When Mg on Al's site next to Mg on Al's site in alpha-Al2O3 [R-3c] (in its lowest form at each charge) is calculated with HSE06 (remark: the spin is unsure; the supercell may bias an open shell's anisotropy; it may have changed its form; not checked against measurements), the change in defect formation energy at -2% biaxial strain in the (001) plane for charge state +1, with the Fermi level at the VBM is 516 meV and the change in defect formation energy at +2% biaxial strain in the (001) plane for charge state +1, with the Fermi level at the VBM is -535 meV.
When N on O's site next to Y on Ge's site in α-quartz GeO2 [P3121] (in its lowest form at each charge) is calculated with HSE06 (remark: the pair may not be bound; the supercell may bias an open shell's anisotropy; a charge isn't stable at this strain; not checked against measurements), the change in defect formation energy at -2% biaxial strain in the (001) plane for charge state -1, with the Fermi level at the VBM is 164 meV.
We ran HSE06 on Ge on Si's site next to a vacancy of C in 4H-SiC [P63mc] (in its lowest form at each charge) (remark: it may have changed its form; not checked against measurements) and found that its change in defect formation energy at -2% biaxial strain in the (001) plane for charge state +1, with the Fermi level at the VBM is -99 meV.